Calculated properties

SiMe3(NHSiMe3) adsorbed on bare W(110), molecular adsorption, coverage 0.88 nm⁻²; rev-vdW-DF2 (remark: at best metastable, as a reacted form is lower in r2SCAN+rVV10); shortest adsorbate–surface H–W distance: 2.17 angstrom